Simulation summary

Within DFT-LDA, SbS2 (C2/m) (+0.5% biaxial strain in the (001) plane) is found to have a total energy per atom referenced to zero strain of 0.308 meV/atom and an average in-plane stress (σxx + σyy)/2 (tensile > 0) of 0.444 GPa.
Within GGA-PBEsol, copper(I) tetracyanoborate (P-43m, #215) (-4.5% axial strain in the [001] direction) is found to have a total energy per atom referenced to zero strain of 1.366 meV/atom and a uniaxial stress σ (positive in tension) of -0.593 GPa.